Simulation summary

Q: What does DFT-r2SCAN give for Y$_{3}$ZnIn$_{2}$(102) surface [P4/mmm, no. 123]?
A: The work function is 3.61 eV.

Task: estimate the DFT-r2SCAN result for Li$_{3}$V$_{2}$Sb$_{4}$(10$\bar{1}$0) surface [P6$_{3}$/mmc, no. 194].
Answer: work function 3.27 eV

Q: What does DFT-r2SCAN give for the (101) surface of MgPt2Si2 [P4/nmm]?
A: The work function is 4.11 eV.

Task: estimate the DFT-r2SCAN result for Ti$_{2}$CoNi(211) surface [Fm$\bar{3}$m, no. 225].
Answer: work function 3.76 eV

Q: What does DFT-r2SCAN give for ScTaN$_{2}$(10$\bar{1}$0) surface [P6$_{3}$/mmc, no. 194]?
A: The work function is 3.36 eV.

Task: estimate the r2SCAN+rVV10 result for LaAg$_{2}$Bi$_{2}$(101) surface [Cmcm, no. 63].
Answer: work function 3.79 eV

Task: estimate the DFT-r2SCAN result for GdZnSn(10$\bar{1}$2) surface [P6$_{3}$/mmc, no. 194].
Answer: work function 4.05 eV

Q: What does DFT-r2SCAN give for the (10-1) surface of Hf3CuSi3 [C2/m]?
A: The work function is 3.73 eV.

Task: estimate the r2SCAN+rVV10 result for La$_{2}$SnTe(22$\bar{1}$) surface [C2/c, no. 15].
Answer: work function 3.48 eV

Q: What does DFT-r2SCAN give for Hf$_{3}$Zr$_{2}$Ni$_{2}$(201) surface [C2/m, no. 12] (spin polarization neglected)?
A: The work function is 3.58 eV.

Q: What does DFT-r2SCAN give for Hf$_{2}$Ta$_{2}$Al$_{3}$(10$\bar{1}$3) surface [P6/mmm, no. 191]?
A: The work function is 4.09 eV.

Q: What does DFT-r2SCAN give for the (103) surface of Cu4MnSe4 [I-42m]?
A: The work function is 5.56 eV.